Simulation summary

HISS gives an As dangling bond (backed by two Ga) with added SH near the interface of Al2O3 on As-terminated GaAs(001) (0.7 Å into the GaAs from interface 1, the upper As-terminated (001) face of GaAs against Al2O3) (remark: one site in one model; shallow levels aren't counted; a lower structure may be missing; the passivant doesn't stay bonded at the defect; the defect moves or rebonds away from this site) a stable charge across the gap of GaAs of 0.00 e.